Calculated properties

[DD-RSH-CAM] CuAlTeS (Cc, no. 9), nitrogen substitutional on sulfur (remark: further charges may be stable): (0/-1) acceptor level above the valence band = 0.92 eV, (0/-1) acceptor level below the conduction band = 2.06 eV
[HSE06] Na4MgTeO6 (C2, no. 5), fluorine substitutional on oxygen, Wyck. 4c, x/a = 0.24, y/b = 0.35, z/c = 0.71: (+1/0) donor level above the valence band = 3.40 eV, (+1/0) donor level below the conduction band = 1.21 eV, (0/-1) acceptor level above the valence band = 3.74 eV, (0/-1) acceptor level below the conduction band = 0.87 eV
[r²SCAN with HSE06 band edges] kyawthuite (BiSbO4), bismuth antisite on the antimony site (remark: further charges may be stable): (0/-2) transition level above the valence band = 2.94 eV, (0/-2) transition level below the conduction band = 1.36 eV
[r²SCAN with HSE06 band edges] BaPd2S4 (P21/m), Br on S's site, site 2e at 0.8 0.25 0.51: (+1/0) donor level above the valence band = 0.86 eV, (+1/0) donor level below the conduction band = 0.92 eV, (0/-1) acceptor level above the valence band = 1.37 eV, (0/-1) acceptor level below the conduction band = 0.41 eV
[HSE06] Rb2Cu2TiS4 (rubidium copper titanium sulfide) (P42/mcm, no. 132), copper antisite on the titanium site: (0/-1) acceptor level above the valence band = 0.79 eV, (0/-1) acceptor level below the conduction band = 1.85 eV, (-1/-2) double acceptor level above the valence band = 1.61 eV, (-1/-2) double acceptor level below the conduction band = 1.02 eV
[HSE06] BaAgP3O9 (P212121, no. 19), terbium substitutional on silver (remark: further charges may be stable; 4f levels left out): (+2/+1) double donor level above the valence band = 4.48 eV, (+2/+1) double donor level below the conduction band = 0.65 eV
[DD-RSH-CAM] ordered Ba1.5Sr1.5SbN (P63/mmc, no. 194), antimony vacancy, 2a (0, 0, 0) (remark: further charges may be stable): (+2/+1) double donor level above the valence band = 0.74 eV, (+2/+1) double donor level below the conduction band = 0.70 eV, (+1/0) donor level above the valence band = 1.43 eV, (+1/0) donor level below the conduction band = 0.00 eV
[r²SCAN with HSE06 band edges] T2-MgAl2C2, aluminum antisite on the magnesium site: (+1/0) donor level above the valence band = 2.48 eV, (+1/0) donor level below the conduction band = 0.01 eV
[HSE06] YCuS2 (Pnma), Cr on Cu's site: (+1/0) donor level above the valence band = 0.95 eV, (+1/0) donor level below the conduction band = 1.72 eV
[HSE06] cubic Y2O3, aluminum substitutional on yttrium, 8a (0, 0, 0): (+3/+2) triple donor level above the valence band = 0.34 eV, (+3/+2) triple donor level below the conduction band = 5.31 eV, (+2/0) transition level above the valence band = 0.88 eV, (+2/0) transition level below the conduction band = 4.77 eV
[r²SCAN with HSE06 band edges] Mg2Pt3O8 (magnesium platinum oxide) (C2/m, no. 12), oxygen vacancy, crystallographic site 4i, (x, y, z) = (0.1, 0, 0.36) (remark: further charges may be stable): (0/-1) acceptor level above the valence band = 2.19 eV, (0/-1) acceptor level below the conduction band = 0.85 eV
[r²SCAN with HSE06 band edges] La2Ta3O8S2 (Pnnm, no. 58), hydrogen in an interstitial position: (+1/0) donor level above the valence band = 0.79 eV, (+1/0) donor level below the conduction band = 1.01 eV, (0/-1) acceptor level above the valence band = 1.02 eV, (0/-1) acceptor level below the conduction band = 0.78 eV
[HSE06] GeSe2 (Fdd2), Al on Ge's site, site 8a at 0 0 0 (remark: further charges may be stable): (0/-1) acceptor level above the valence band = 0.54 eV, (0/-1) acceptor level below the conduction band = 1.94 eV
[HSE06] Zn4B6O13 (I-43m, no. 217), carbon substitutional on oxygen, 2a (0, 0, 0) (remark: further charges may be stable): (+4/+3) transition level above the valence band = 0.07 eV, (+4/+3) transition level below the conduction band = 5.41 eV, (+3/+2) triple donor level above the valence band = 1.34 eV, (+3/+2) triple donor level below the conduction band = 4.14 eV, (+2/0) transition level above the valence band = 1.69 eV, (+2/0) transition level below the conduction band = 3.79 eV
[HSE06] Ca3Ti2O7 (calcium titanium oxide) (Cmc21, no. 36), hydrogen in an interstitial position: (+1/-1) transition level above the valence band = 3.90 eV, (+1/-1) transition level below the conduction band = 0.16 eV
[HSE06] Ba3Ca2Si2N6 (C2/c, no. 15), lithium substitutional on calcium (remark: further charges may be stable): (0/-1) acceptor level above the valence band = 0.32 eV, (0/-1) acceptor level below the conduction band = 2.32 eV